Simulation summary

Formula, Space group, Theory, Volume [Å³/atom]
In2B4As3N3, P3m1, r2SCAN+SOC, 12.5
full-Heusler AlFe2Ta, -, r²SCAN, 12.6